Simulation summary

(101) surface of α-cristobalite SiO₂ with a single-silanol density of 4.9 nm⁻², etch step (*O)2GeF2 + HF(g) + H2O(g) → (*O)GeF3 + *OH + H2O(g) (HF breaking the Ge-O back bond, with H2O as the proton's relay; once the site has reacted with 1 HF; Ge in place of the reacting Si atom), in-plane cell area of 1.63 nm² by transition-state theory on r2SCAN+rVV10 (remark: this method missed its lab check on barriers; the products lie above the transition state; the saddle may be that of another motion) -> log10 of the elementary-step rate constant in s⁻¹ from the adsorbed state at T = 25 °C -2.2, log10 of the elementary-step rate constant in s⁻¹ from the adsorbed state at T = 250 °C 4.3, log10 of the elementary-step rate constant in s⁻¹ from the adsorbed state at T = 600 °C 7.7